First-principles data

A (100) slab of SmRh₂Ge₂ (space group I4/mmm, #139) (4.1 Å film) was studied in DFT-PBEsol, where its average nearest-neighbor distance ⟨dNN⟩ equals 2.505 Å, its geometric slab thickness excluding atomic radii equals 2.496 Å and its minimum atomic pair distance r_min equals 2.387 Å. Within DFT (r2SCAN), the (11-20) surface of PtNi2Si3 (space group R3m) (7.4 Å film) is found to have an average nearest-neighbor distance ⟨dNN⟩ of 2.282 Å and a minimum atomic pair distance r_min of 2.198 Å. A (100) film of CaMgBi (about 9 Å thick (on the ordered crystal's own axes), with Sr for the outermost Ca) was studied in DFT-PBEsol, where its average nearest-neighbor distance ⟨dNN⟩ equals 3.152 Å, its z_max − z_min of the atomic positions equals 7.039 Å and its substituent–host nearest-neighbor distance in the film equals 3.322 Å. Within DFT (r2SCAN), a (112̄0) slab of Zr₃C₂ (space group R3̄m, #166) (9.9 Å film) is found to have an average nearest-neighbor distance ⟨dNN⟩ of 2.211 Å, a geometric slab thickness excluding atomic radii of 8.200 Å and a minimum atomic pair distance r_min of 2.095 Å. A (100) slab of VW (space group P4/nmm, #129) (9.2 Å film) was studied in DFT (r2SCAN), where its average nearest-neighbor distance ⟨dNN⟩ equals 2.559 Å, its geometric slab thickness excluding atomic radii equals 7.473 Å and its minimum atomic pair distance r_min equals 2.470 Å. A (100) slab of Pt₄In (space group I4/m, #87) (9.4 Å film) was studied in DFT (r2SCAN), where its average nearest-neighbor distance ⟨dNN⟩ equals 2.699 Å, its geometric slab thickness excluding atomic radii equals 8.200 Å and its minimum atomic pair distance r_min equals 2.637 Å. A (112̄0) slab of Pd₂AsTe (space group P6̄m2, #187) (9.9 Å film) was studied in DFT (r2SCAN), where its average nearest-neighbor distance ⟨dNN⟩ equals 2.575 Å, its geometric slab thickness excluding atomic radii equals 8.235 Å and its minimum atomic pair distance r_min equals 2.468 Å. Within DFT (r2SCAN), a (110) slab of BaAu₂Al₃ (space group C2/m, #12) (8.4 Å film) is found to have an average nearest-neighbor distance ⟨dNN⟩ of 2.667 Å, a geometric slab thickness excluding atomic radii of 7.598 Å and a minimum atomic pair distance r_min of 2.470 Å. Within DFT (r2SCAN), a (101) slab of Ti₃MoRu₂ (space group P4/mmm, #123) (11.6 Å film) is found to have an average nearest-neighbor distance ⟨dNN⟩ of 2.589 Å, a geometric slab thickness excluding atomic radii of 10.39 Å and a minimum atomic pair distance r_min of 2.485 Å. Within DFT (r2SCAN), the (100) surface of Y5SbBi4 (space group I4/m) (9.8 Å film) is found to have an average nearest-neighbor distance ⟨dNN⟩ of 3.048 Å, a geometric slab thickness excluding atomic radii of 9.336 Å and a minimum atomic pair distance r_min of 2.969 Å. A (110) slab of YAuAgAl (space group F4̄3m, #216) (7.1 Å film) was studied in DFT (r2SCAN), where its average nearest-neighbor distance ⟨dNN⟩ equals 2.751 Å, its geometric slab thickness excluding atomic radii equals 5.756 Å and its minimum atomic pair distance r_min equals 2.649 Å. A (101̄0) slab of K₂MnGeF₆ (space group R3̄, #148) (7.0 Å film) was studied in DFT-PBEsol, where its average nearest-neighbor distance ⟨dNN⟩ equals 2.038 Å, its geometric slab thickness excluding atomic radii equals 6.603 Å and its minimum atomic pair distance r_min equals 1.853 Å. A (101̄0) slab of Sc₂Mn₃Ge (space group P6₃/mmc, #194) (12.7 Å film) was studied in DFT-PBEsol, where its average nearest-neighbor distance ⟨dNN⟩ equals 2.450 Å, its geometric slab thickness excluding atomic radii equals 11.45 Å and its minimum atomic pair distance r_min equals 2.016 Å. Within DFT (r2SCAN), a (112̄0) slab of V₂CoNi₂Si₄ (space group P3m1, #156) (7.5 Å film) is found to have an average nearest-neighbor distance ⟨dNN⟩ of 2.317 Å, a geometric slab thickness excluding atomic radii of 5.890 Å and a minimum atomic pair distance r_min of 2.250 Å. A (101̄0) slab of YbAuSb (space group P6₃mc, #186) (12.1 Å film) was studied in DFT (r2SCAN), where its average nearest-neighbor distance ⟨dNN⟩ equals 2.846 Å, its geometric slab thickness excluding atomic radii equals 10.98 Å and its minimum atomic pair distance r_min equals 2.709 Å. Within DFT (r2SCAN), a (010) slab of CuTiGe (space group Pnma, #62) (9.5 Å film) is found to have an average nearest-neighbor distance ⟨dNN⟩ of 2.456 Å, a geometric slab thickness excluding atomic radii of 7.963 Å and a minimum atomic pair distance r_min of 2.338 Å. A (10-10) film of BaO (about 8 Å thick, with Pb for the outermost Ba) was studied in DFT-PBEsol, where its average nearest-neighbor distance ⟨dNN⟩ equals 2.453 Å, its z_max − z_min of the atomic positions equals 4.911 Å and its substituent–host nearest-neighbor distance in the film equals 2.454 Å. Within hybrid DFT (HSE06), a (010) slab of Cd₅SSe₂Te₂ (space group Cm, #8) (8.8 Å film) is found to have an average nearest-neighbor distance ⟨dNN⟩ of 2.606 Å, a geometric slab thickness excluding atomic radii of 7.354 Å and a minimum atomic pair distance r_min of 2.481 Å. Within DFT-PBEsol, a (100) film of BaMg₂Ge₂ (about 9 Å thick, with Cd for the outermost Mg) is found to have an average nearest-neighbor distance ⟨dNN⟩ of 2.801 Å, a z_max − z_min of the atomic positions of 6.937 Å and a substituent–host nearest-neighbor distance in the film of 2.646 Å. A (101̄1) slab of Pt₄Cu (space group R3̄m, #166) (9.4 Å film) was studied in DFT (r2SCAN), where its average nearest-neighbor distance ⟨dNN⟩ equals 2.617 Å, its geometric slab thickness excluding atomic radii equals 8.782 Å and its minimum atomic pair distance r_min equals 2.562 Å. A (101̄0) slab of strontium nickelate (SrNiO₃) (space group P6₃mc, #186) (4.6 Å film) was studied in hybrid DFT (HSE06), where its average nearest-neighbor distance ⟨dNN⟩ equals 1.982 Å, its geometric slab thickness excluding atomic radii equals 2.839 Å and its minimum atomic pair distance r_min equals 1.853 Å. The (100) surface of Cs2AgAuCl2Br4 (space group I4/mmm) (11.3 Å film) was studied in hybrid DFT (HSE06), where its average nearest-neighbor distance ⟨dNN⟩ equals 2.676 Å, its geometric slab thickness excluding atomic radii equals 11.30 Å and its minimum atomic pair distance r_min equals 2.349 Å. Within DFT (r2SCAN), a (112̄0) slab of HfAuZn₄ (space group P6/mmm, #191) (8.6 Å film) is found to have an average nearest-neighbor distance ⟨dNN⟩ of 2.617 Å, a geometric slab thickness excluding atomic radii of 6.671 Å and a minimum atomic pair distance r_min of 2.437 Å. A (010) slab of ZrMoGe (space group Pnma, #62) (3.5 Å film) was studied in DFT (r2SCAN), where its average nearest-neighbor distance ⟨dNN⟩ equals 2.493 Å, its geometric slab thickness excluding atomic radii equals 2.216 Å and its minimum atomic pair distance r_min equals 2.208 Å.